DFT results

Task: estimate the r²SCAN+rVV10 result for a surface Si atom (bonded to 4 N, and to N of the adsorbate; 1.7 Å below the adsorbate-free surface's top heavy atom) beside intact adsorbed pyridine on amorphous Si3N4 with 4.3 NH2 and 4.3 NH per nm² (coverage 0.86 per nm²) (remark: one small patch, and a learned potential made the glass; the surface is metastable, as it has a lower form).
Answer: d_min(Si–N) 1.75 angstrom, longest Si–N bond 1.84 angstrom and silicon–nitrogen bond distance to the adsorbate 2.17 angstrom

Task: estimate the ωB97M-V//ωB97X-D3(BJ) result for the gas-phase dissociation Hf(OMe)4(NCMe)⁻ → Hf(OMe)3(NCMe) + OCH3⁻ (NCMe: acetonitrile) (remark: not checked against measurements).
Answer: fragmentation energy at 0 K 3.10 eV

Q: What does r²SCAN with HSE06 band edges give for Nb substituting for Hf (Nb_Hf) in monoclinic hafnium dioxide (remark: this method missed its lab check)?
A: The q_max (stable charge states) is 1 e.

Task: estimate the B2GP-PLYP-D3(BJ)//ωB97X-D3(BJ) result for the gas-phase ion-pair formation e⁻ + LaCl2(NHMe) → LaCl2⁻ + NHMe⁺ (rearranged) + e⁻ (remark: not checked against measurements).
Answer: minimum energy thermochemically required for the reaction at 0 K 8.58 eV

Task: estimate the r2SCAN result for the 12 O atoms (those within 4 Å of the defect) at an O vacancy (charge 0; the missing O was bonded to 4 Zn; nearest metals Zn at 1.6 Å, Zn at 1.7 Å, Zn at 1.8 Å, Zn at 1.9 Å and Zn at 2.7 Å) in a-In–Ga–Zn–O with cation ratio In:Ga:Zn = 1:3:6 (remark: not checked against measurements; a learned potential made the glass).
Answer: mean O 1s binding energy shift in the initial-state approximation, relative to the same atoms without the defect 0.04 eV

Q: What does rev-vdW-DF2//r²SCAN+rVV10 give for the reaction P (second layer) + Ge (top layer) → P (top layer) + Ge (second layer) (direct exchange between the top two layers; the two bonded atoms swap places directly, with no adatom or vacancy to help) on clean germanium (001) surface with a 2×1 reconstruction (slab model with a 2.56 nm² lateral cell) (remark: not checked against measurements)?
A: The reaction energy (ΔE_rxn) is -0.10 eV and the best-site reaction energy to the product, among the sites sampled is -0.14 eV.

Task: estimate the r2SCAN result for Mg-doped polar orthorhombic HfO₂ (Pca2₁) with Mg on 3.12% of cation sites and charge-compensating vacancies on 1.56% of O sites (lattice-matched to the polar phase's (001) plane under 0% biaxial strain, own minimum-energy orientation, cation disorder from a single Hf₃₁MgO₆₃ SQS) (remark: not checked against measurements).
Answer: energy relative to the polar orthorhombic Pca2_1 film 0.0 meV per formula unit

Q: What does r2SCAN give for interstitial B diffusion in titanium monosilicide (space group Pnma) (remark: not checked against measurements)?
A: The 3D migration energy barrier Em without zero-point correction is 2.02 eV and the activation barrier for 3D migration including zero-point vibrational energy is 2.00 eV.

Q: What does HSE06 give for P on Ga's site in zinc-blende GaP (space group F-43m) (in its lowest form at each charge) (remark: not checked against measurements)?
A: The relaxation volume at charge +1, Fermi level at the top of the valence band is 0.1 Å3, the Ω_rel for q = +1 with EF at the conduction-band minimum is -3.1 Å3, the biaxial strain coefficient of the formation energy ((001) plane, tensile strain positive) in charge state +1, Fermi energy at the valence-band maximum is -1 meV/%, the minimum ∂E_form/∂ε over orientations, uniaxial tension along [110] with lateral relaxation, charge state +1, Fermi level at Ev is -31 meV/% and the strain coefficient of the formation energy (tension positive) for uniaxial loading along [110] with free lateral relaxation, most positive over orientations, charge +1, Fermi level at EV is 31 meV/%.

Task: estimate the r2SCAN result for a Ga atom (bonded to 4 O; 3.27 Å from the defect) at interstitial H (charge +1; as a hydroxyl; nearest metals Ga at 2.3 Å, Zn at 2.6 Å, Zn at 2.8 Å, Ga at 3.3 Å and In at 3.5 Å) in low-density amorphous InGaZnO₄ (5.24 g/cm³) (remark: not checked against measurements; a learned potential made the glass; without the cell's charged background, about 0.2 eV higher per unit of positive charge; with the core hole its sign may differ).
Answer: initial-state contribution to the Ga 1s binding energy shift from the average over Ga atoms in the defect-free film -0.20 eV and change in the atom's initial-state Ga 1s binding energy on introducing the defect 0.03 eV

Task: estimate the r2SCAN result for the bcc Mo(110)/bcc Mo(110) contact with an hcp Ru(0001) interlayer (7 atomic planes) (lowest layer named first, shared in-plane supercell holding 14:15:14 surface cells, peak strain 1.8%, angle between close-packed rows across the lower interface 11°, across the upper 11°) (remark: this method missed its lab check; an idealized interface).
Answer: Dupré work of adhesion of the Ru/upper Mo interface 4.96 J/m^2

Task: estimate the transition-state theory on ωB97M-V//r²SCAN+rVV10 result for the reaction MoOF3* + H2 → MoHF3(OH)* on amorphous SiO2 with 4.1 OH per nm², carrying the product of O-H* + MoOF4 → O-MoOF3* + HF (1.45 nm² cell, gas at 10 Pa) (remark: not checked against measurements; one patch of a glass that a learned potential made; the slab has a lower form; with estimated vibrations).
Answer: log k (base 10, k in s⁻¹) for the surface reaction from the adsorbed state at 250 °C -15.0

Q: What does transition-state theory on r²SCAN+rVV10 give for dicarbonyl(methylcyclopentadienyl)(nitrosyl)molybdenum adsorbed on a full inhibitor layer of acetylacetone (enol) (bound by Hacac → C5H7O2* + ½ H2; 2.7 per nm²) on clean W(110) surface (1.48 nm² of surface per supercell) (remark: not checked against measurements; with estimated vibrations)?
A: The activation energy for molecular desorption from the Arrhenius equation at 250 °C is 0.51 eV, the log10 of the pre-exponential for desorption of the adsorbed molecule without reaction, in s⁻¹, at 250 °C is 17.9, the log10 of the rate coefficient for molecular desorption in s⁻¹ at 150 °C is 11.8 and the log10 of the rate coefficient for molecular desorption in s⁻¹ at 250 °C is 13.0.

Q: What does r²SCAN on r²SCAN+rVV10 geometries give for one Ar atom in a-SiOCN (11 at.% H, Si₄₀O₄₀N₁₈C₁₀H₁₄ supercell) (remark: not checked against measurements; the glass is a bond-switching model)?
A: The ΔE_sol (free gas → lowest-energy site, negative if exothermic, median over 5 cells) is -0.09 eV.

Q: What does HSE06 on r²SCAN+rVV10 geometries give for a free-standing (111) slab of polar orthorhombic (Pca21) ZrO₂ with 2 cation layers (c-axis polarization, 46 Å² cell, 4 H₂O added to each surface, 1 H⁺ relocated from the positively poled to the negatively poled surface) (remark: not checked against measurements; some molecules are loosely bound and turn easily; sensitive to the arrangement of H)?
A: The E_vac(P+ face) − E_vac(P− face) is 0.68 eV and the IP − IP_bare (each from the bulk valence band edge and averaged over both faces) is -1.39 eV.

Q: What does HSE06 give for Fe on Ga's site in beta-Ga2O3 (space group C2/m) (charge 0, spin 5/2, on the Ga site with 6 O at a mean 2.00 Å, about Cs symmetry, nucleus: O with 3 Ga at 1.86 to 2.07 Å and 1 Fe at 2.12 Å, 2.12 Å from the atom with the most spin, mean of 2 alike)?
A: The ¹⁷O principal hyperfine coupling constant (smallest in magnitude) is -6.65 MHz, the ¹⁷O principal hyperfine coupling constant (middle by magnitude) is -6.74 MHz, the principal component of A(¹⁷O) with the largest absolute value is -14.5 MHz and the core correction A1c to the ¹⁷O Fermi-contact hyperfine coupling is 1.84 MHz.